First-principles data

compound & symmetry & system & method & remark & result \\
\hline
decomposition of SiH3CH3* to SiH2CH3* + H* over silicon-terminated Mo3Si(110) with preadsorbed bromine (7.4 atoms/nm²) & - & 1.35 nm² surface supercell & r²SCAN+rVV10//rev-vdW-DF2 & the same calculation in rev-vdW-DF2 missed its lab check on clean surfaces' barriers; the layer rearranges into a higher form than its reference, and a lower one may exist; it binds differently on the clean surface & energy of the transition state less that on the clean surface, both relative to the gas 1.96 eV \\
InGaZnO4 (R3m) with La on 11.1% of the In sites (1.4×10²¹ cm⁻³) & - & crystal with Ga and Zn in separate layers, periodic array of neutral dopants, at the undoped r2SCAN lattice, no spin-orbit coupling & DFT (r2SCAN) & the same calculation in HSE06 missed its lab check & calculated change in the band gap on doping (between the host-like band edges) 0.159 eV \\
ZrSi2(021) slab with one Sc atom substituted at the Zr site 4.3 Å below its Si-terminated surface & - & axis convention c < a < b & RPBE on rescaled rev-vdW-DF2 geometries & the same calculation in rev-vdW-DF2 missed its lab check on pure metals & substitution energy (Sc taken from solid Sc, Zr returned to solid Zr) 0.47 eV; segregation energy (from the like site 4.6 Å deep, negative if this site is favored) 0.05 eV \\
c-indium(III) oxide & - & (Zn_In + Zn_In) complex, charge -1, spin 1/2, on the In site with 6 O at a mean 2.18 Å and the In site with 6 O at a mean 2.19 Å, about C1 symmetry, nucleus: Zn with 6 O at 2.07 to 2.25 Å, part of the defect, 2.07 Å from the atom with the most spin & hybrid DFT (HSE06) & this charge is never the stable one & net spin on the atom (in its Voronoi cell) 0.002 electrons; net s spin on the atom (in its PAW sphere) -0.006 electrons; net p spin on the atom (in its PAW sphere) -0.004 electrons; net d spin on the atom (in its PAW sphere) 0.014 electrons \\
Os & P63/mmc & Sn on Os's site & DFT (r2SCAN) & - & Bader charge of Sn 0.90 e; magnetic moment of Sn 0 μB; relaxation volume 5.2 Å³; shortest Sn-Os distance 2.74 Å \\
monoclinic hafnia & - & (S_O + W_Hf) complex, charge +1, spin 1/2, on the O site with 4 Hf at a mean 2.20 Å, about C1 symmetry, nucleus: Hf with 7 O at 2.03 to 2.24 Å, 3.23 Å from the atom with the most spin & hybrid DFT (HSE06) & - & net spin on the atom (in its Voronoi cell) 0.000 electrons \\
short-circuited Rh(001)/PbZr0.5Ti0.5O3(001)/Rh(001) capacitor with a tetragonal P4mm film & - & 16 cation planes thick, ending in (Zr,Ti)O2 below and PbO above, ordered alloy, fcc Rh strained to fit the film, single domain, polarized away from the top interface, planes counted from the interface that the polarization points away from & r²SCAN+rVV10 & not checked against measurements; the electrode is strained by up to 6.0%; an interface reacted & mean cation Bader charge in cation plane 1 1.28 e; mean cation Bader charge in cation plane 2 2.43 e; mean cation Bader charge in cation plane 3 1.39 e; mean cation Bader charge in cation plane 4 2.46 e; mean cation Bader charge in cation plane 5 1.40 e; mean cation Bader charge in cation plane 6 2.46 e \\
reactant complex (RC) of the silylation InF3(g) + SiHCl3(g) → In(SiCl3)F2(g) + HF(g) & - & in the singlet electronic state & PW6B95-D3(BJ)//ωB97X-D3(BJ) & not checked against measurements & enthalpy at 298 K relative to the separated reactants -46.8 kJ/mol \\